DFT results

KPt2Se3 in R-3m; DFT (PBEsol); ΔE_f -0.62 eV atom⁻¹
AuPd in P6̄m2, (112̄0) face, slab thickness = 4.2 Å; DFT (PBE); work function 5.08 eV
Ti₂AsPCl₂ in Pm, two-dimensional (2D) nanosheet, 2 ML; DFT (LDA) (remark: doubtful); CBM depth below vacuum 4.77 eV
NbTa₅N₆ in Cm, Ru incorporated on the Ta sublattice (RuTa) (site 4 of 4), 1 out of 10; DFT (PBE); DOS within ~0.4 eV of E_F 0.230 states/eV per atom
NaHg2 in P6/mmm, (10-10) surface, 9.0 Å film; DFT (PBE); mean NN distance 3.171 Å; slab thickness between the outermost nuclei 7.889 Å; shortest interatomic distance 3.064 Å
AlAg in P6̄m2, (112̄0) face, slab thickness = 7.3 Å; DFT (PBE); work function 4.22 eV
TiMo, (010) film, about 12 Å thick ({110} on the underlying cubic axes), with Ni for the outermost Ti; DFT (PBEsol); DOS within ~0.2 eV of E_F 1.316 states/eV per atom; maximum site-projected spin moment 0.000 μB
ordered Zr₀.₅Ti₀.₅Si in P2₁/m, (010) face, slab thickness = 3.7 Å; PET-MAD-S 1.6 (machine-learned potential); specific surface energy 1.90 J/m^2